DFT results

Q: What does MACE-MPA-0 (machine-learned potential) give for CsErTe2 [R-3m]?
A: The lowest optical-branch frequency at the BZ center (negative for an imaginary mode) is 45.53 cm^-1.

Q: What does HSE06+D3 give for CIN [Pmmn] (at 1.5 GPa)?
A: The lowest optical-branch frequency at the BZ center (negative for an imaginary mode) is 51.51 cm^-1.

Q: What does EAM (force field) give for intermetallic Co4Pt3Ni3 [P3m1]?
A: The lowest optical-branch frequency at the BZ center (negative for an imaginary mode) is 29.24 cm^-1.

Q: What does DFT (PBEsol) give for the molybdenum gold selenide Mo2AuSe4 [Fd-3m] (remark: not the ground state)?
A: The lowest optical-branch frequency at the BZ center (negative for an imaginary mode) is -139.9 cm^-1.